Calculated properties

At the HSE06+D3 level, aluminium oxyiodide in No. 29 shows a theoretical electronic band gap of 2.91 eV.
Experimentally, CuNb2O6 (phase not stated) has a band gap of 1.9 eV (powder, p-type, solution combustion synthesis, calcined at 600 C). According to HSE06, CuNb2O6 in C2/c has a theoretical electronic band gap of 3.75 eV.
According to r2SCAN+rVV10, In11Se16 in P3m1 (no spin) has a theoretical electronic band gap of 0.00 eV.
At the HSE06 level, Sn2SeS in No. 26 shows a theoretical electronic band gap of 0.89 eV.
According to HSE06, La4Zn2NbVO12 in P-1 has a theoretical electronic band gap of 2.82 eV.
According to r2SCAN+rVV10, MoZn4In8Sn3Sb15Te in No. 8 has a theoretical electronic band gap of 0.00 eV.
At the HSE06 level, Cd3BeTe4 in P-43m shows a theoretical electronic band gap of 2.09 eV.
At the r2SCAN level, Pt2As in No. 194 shows a theoretical electronic band gap of 0.00 eV.
At the HSE06 level, RbGaS2 in No. 15 shows a theoretical electronic band gap of 3.75 eV.
At the r2SCAN level, BeZnGa2As2Te2 in P2221 shows a theoretical electronic band gap of 1.49 eV.
According to HSE06, Sr3GeS4 in No. 31 has a theoretical electronic band gap of 2.04 eV.
At the r2SCAN level, Ru5Si3 in No. 55 shows a theoretical electronic band gap of 0.00 eV.
Experimentally, NaBiO3 (R-3) has a band gap of 2.53 eV. According to HSE06, NaBiO3 in Pn-3 has a theoretical electronic band gap of 2.16 eV.
According to HSE06+D3, BiTi6S13F in No. 146 has a theoretical electronic band gap of 1.53 eV.
According to HSE06, Mg2ZnO3 in No. 70 has a theoretical electronic band gap of 4.96 eV.
According to HSE06, CdBeTe2 in I-42d has a theoretical electronic band gap of 2.66 eV.
At the r2SCANh level, Ag15ZnGeP15N32 in No. 82 shows a theoretical electronic band gap of 3.03 eV.
At the r2SCAN+rVV10 level, YBi7S12 in No. 11 shows a theoretical electronic band gap of 1.55 eV.
According to r2SCAN, NdErNi in Cmcm (remark: 4f levels left out) has a theoretical electronic band gap of 0.00 eV.
According to HSE06, BaZrP2 in No. 140 has a theoretical electronic band gap of 0.87 eV.
According to r2SCAN, BaB5C2N2H3 in No. 7 has a theoretical electronic band gap of 2.03 eV.
According to HSE06, Tl2GeO3 in No. 36 has a theoretical electronic band gap of 2.30 eV.
At the HSE06 level, Zn2Sb6Te4Se5S2 in No. 164 shows a theoretical electronic band gap of 0.62 eV.
At the r2SCAN level, Li2TiN2 in I41/acd shows a theoretical electronic band gap of 2.67 eV.